Calculated properties

Calculations on AuCuAl2Te4 (space group I-42m) with PBEsol yield a conduction-band effective mass of 0.06 m_0. Calculations on ordered InP0.75Sb0.25 (space group R3m) with PET-OMat-S (machine-learned potential) (remark: without LO-TO splitting) yield an ω_max(Γ) of 303 cm⁻¹. With SevenNet-0 (machine-learned potential), we obtain for Y3Zn2Si (space group P4/mmm) (on the lattice of Y3Zn2Ga) (remark: without LO-TO splitting) an ω_max(Γ) of 195 cm⁻¹. With r2SCAN, we obtain for In2SnPb (space group I-4m2) (-1% uniaxial strain along [010]) a density of electronic states g(E) within roughly 0.2 eV on either side of the Fermi level of 0.520 states/eV per atom, a strain energy of 0.170 meV atom⁻¹ and a uniaxial stress (tension positive) of -0.243 GPa.